ZrC [Fm-3m, #225], copper diffusion by exchange with a vacancy, replacing carbon, with a carbon-site vacancy as its partner
functional: r2SCAN meta-GGA
remark: not checked against measurements; activation energies built on it missed their lab check
migration energy for three-dimensional diffusion: 3.04 eV
highest transition-state energy among the impurity hops, referenced to the ground-state impurity–vacancy complex: 1.37 eV

alpha-quartz SiO2, hydrogen hopping between interstitial positions, path: the lowest for long-range travel along one line, charge -1
functional: r2SCAN meta-GGA
remark: not checked against measurements
migration barrier: 0.30 eV